First-principles data

We ran HSE06-D3(BJ)//r2SCAN+rVV10 with a ωB97M-V cluster correction on the etch step (*Si)(*SiH)2Si(OH) + HF(g) → (*Si)(*SiH)SiF(OH) + *SiH2 (HF breaking the Si-Si chain bond) on (110) surface of silicon with every outermost atom terminated by a single hydrogen atom (1.25 nm² supercell) (remark: r2SCAN+rVV10 missed its lab check on barriers) and found that its energy barrier from the adsorbed reactants to the transition state is 2.06 eV, its energy of the transition state with respect to the infinitely separated reactants is 1.64 eV and its activation energy of the reverse reaction is 1.96 eV. When the etch step (*O)3SiCl + HF(g) + H2O(g) → (*O)3SiF + HCl(g) + H2O(g) (HF replacing Cl, with H2O as the proton's relay) on hydroxylated (101) face of α-cristobalite (SiO2) bearing 4.9 Q³ silanols per nm² (1.63 nm² supercell) is calculated with rev-vdW-DF2//r2SCAN+rVV10 (remark: r2SCAN+rVV10 missed its lab check on barriers), the energy barrier from the adsorbed reactants to the transition state is 1.08 eV, the energy of the transition state with respect to the infinitely separated reactants is -0.16 eV and the effective activation energy Ea,eff (largest rise from any state to any subsequent state, desorption included) is 1.08 eV.